DFT (r2SCAN) gives HfNbW2Mo4 (space group P4/mmm) an enthalpy of formation of -0.09 eV per atom.

DFT (r2SCAN) predicts that HfSiO4 (space group P2) has an enthalpy of formation of -3.23 eV per atom. In experiments on HfSiO4 (hafnon (zircon structure), I41/amd), the formation enthalpy is -2050.6 kJ/mol (298 K, drop solution calorimetry).

SevenNet-l3i5 (machine-learned potential) gives HfZrO4 (space group P4/mmm) an enthalpy of formation of -3.37 eV per atom.

DFT-PBEsol gives lanthanum ruthenium aluminum oxide (La2RuAlO6) (space group P4/mmm) an enthalpy of formation of -2.73 eV per atom.

MACE-MPA-0+D3(BJ) (machine-learned potential) gives barium zirconium titanium oxide (Ba2ZrTiO6) (space group Fm-3m) (input structure in space group R3m) an enthalpy of formation of -3.39 eV per atom.

RPBE gives CsCNS (space group Pnma) (remark: doubtful: it includes the strain energy of another functional's geometry) an enthalpy of formation of -0.44 eV per atom. In experiments on it, the formation enthalpy is -50 kcal/mol, or -0.542 eV/atom (298 K, thiocyanate).

MACE-MPA-0 (machine-learned potential) predicts that magnesium tin oxide (MgSn3O4) (space group Pmm2) (remark: doubtful: it includes the strain energy of another functional's geometry) has an enthalpy of formation of -1.64 eV per atom.

PBE+D3(BJ) predicts that AgInP2O6 (space group C2) has an enthalpy of formation of -1.53 eV per atom.